Relaxed structures from a DFT study of the ligand transfer O* + SiF4 → O-SiF3* + F*, which hands F to a top Sn atom (originally bonded to 5 O) on bare rutile SnO2(110)

They can include metastable forms and reference structures, such as a clean host or a free molecule. Learned potentials proposed many of the starting structures, and made any amorphous part.

A slab (F4O96SiSn48), relaxed in r2SCAN+rVV10 with the first 72 atoms held:
149
Lattice="11.7086 0 0 4.0184 10.9974 0 0 0 27.5" pbc="T T F"
O 7.163 0.916 6
O 9.784 2.749 6
O 12.405 4.582 6
O 3.318 6.415 6
O 5.939 8.248 6
O 8.56 10.081 6
Sn 5.852 0 7.164
Sn 8.473 1.833 7.164
Sn 11.095 3.666 7.164
Sn 13.716 5.498 7.164
Sn 4.628 7.331 7.164
Sn 7.25 9.164 7.164
O 9.682 0.104 7.285
O 4.644 1.728 7.286
O 12.303 1.937 7.285
O 7.265 3.561 7.286
O 3.216 3.77 7.285
O 9.886 5.394 7.286
O 5.837 5.603 7.285
O 12.507 7.226 7.286
O 8.458 7.436 7.285
O 3.42 9.059 7.286
O 11.079 9.269 7.285
O 6.041 10.892 7.286
Sn 11.706 0 7.57
Sn 2.619 1.833 7.57
Sn 5.24 3.666 7.57
Sn 7.861 5.498 7.57
Sn 10.482 7.331 7.57
Sn 13.104 9.164 7.57
O 7.163 0.916 8.616
O 9.784 2.749 8.616
O 12.405 4.582 8.616
O 3.318 6.415 8.616
O 5.939 8.248 8.616
O 8.56 10.08 8.616
O 11.706 0 9.556
O 2.619 1.833 9.556
O 5.24 3.666 9.556
O 7.861 5.499 9.556
O 10.482 7.332 9.556
O 13.103 9.165 9.556
Sn 7.163 0.916 10.634
Sn 9.784 2.749 10.634
Sn 12.405 4.582 10.634
Sn 3.317 6.415 10.634
Sn 5.939 8.248 10.634
Sn 8.56 10.081 10.634
O 9.226 0.756 10.745
O 5.099 1.077 10.744
O 11.847 2.589 10.745
O 7.72 2.91 10.744
O 2.76 4.421 10.745
O 10.341 4.743 10.744
O 5.381 6.254 10.745
O 12.962 6.576 10.744
O 8.002 8.087 10.745
O 3.875 8.409 10.744
O 10.623 9.92 10.745
O 6.496 10.242 10.744
Sn 1.308 0.916 10.898
Sn 3.929 2.749 10.898
Sn 6.551 4.582 10.898
Sn 9.172 6.415 10.898
Sn 11.793 8.248 10.898
Sn 14.414 10.081 10.898
O 11.706 0 12.166
O 2.619 1.833 12.166
O 5.24 3.666 12.166
O 7.861 5.498 12.166
O 10.482 7.331 12.166
O 13.104 9.164 12.166
O 7.166 0.894 12.716
O 9.803 2.775 12.724
O 12.398 4.591 12.748
O 3.287 6.406 12.724
O 5.958 8.237 12.717
O 8.571 10.064 12.727
Sn 8.481 1.837 13.961
Sn 4.622 7.326 13.962
Sn 7.252 9.166 14.003
Sn 9.868 10.995 14.002
O 9.65 0.165 14.121
O 4.685 1.668 14.128
O 7.299 3.5 14.108
Sn 11.114 3.673 14.054
Sn 13.701 5.483 14.053
O 5.791 5.653 14.121
O 3.466 9.007 14.107
O 6.083 10.833 14.128
O 12.269 1.986 14.156
O 3.181 3.819 14.156
O 9.921 5.35 14.179
Sn 7.849 5.488 14.215
O 12.536 7.179 14.179
Sn 10.485 7.327 14.243
O 8.428 7.489 14.178
Sn 13.118 9.172 14.215
O 11.04 9.315 14.179
Sn 2.622 1.828 14.256
Sn 5.24 3.659 14.252
Sn 4.022 10.995 14.253
O 7.168 0.927 15.319
O 9.755 2.74 15.32
O 3.335 6.44 15.319
O 5.927 8.247 15.321
O 12.405 4.582 15.42
O 8.553 10.09 15.354
O 7.793 5.466 16.219
O 13.16 9.218 16.219
O 2.653 1.784 16.27
O 5.269 3.627 16.27
O 10.481 7.331 16.322
O 4.04 10.957 16.272
Sn 7.167 0.92 17.3
Sn 9.778 2.752 17.304
Sn 3.316 6.423 17.302
Sn 5.936 8.244 17.304
Sn 8.558 10.085 17.357
O 11.77 2.601 17.503
O 2.775 4.499 17.502
Sn 12.415 4.567 17.518
O 10.322 4.708 17.484
Sn 9.105 6.347 17.549
O 13.001 6.581 17.481
O 7.983 8.108 17.518
Sn 11.881 8.287 17.544
O 10.612 9.947 17.511
O 9.182 0.806 17.597
O 5.161 1.008 17.648
O 7.757 2.857 17.614
O 5.348 6.311 17.587
O 3.913 8.355 17.619
O 6.54 10.159 17.649
Sn 1.302 0.925 17.719
Sn 3.923 2.759 17.718
Sn 6.525 4.567 17.732
Sn 14.437 10.099 17.737
O 7.863 5.54 18.845
O 13.063 9.172 18.845
O 0.009 0.001 18.904
O 2.611 1.844 18.875
O 5.236 3.656 18.902
O 10.39 7.47 18.93
F 12.332 4.689 19.434
F 8.965 9.526 19.721
Si 9.852 8.267 20.221
F 8.9 7.416 21.105
F 10.999 8.878 21.072
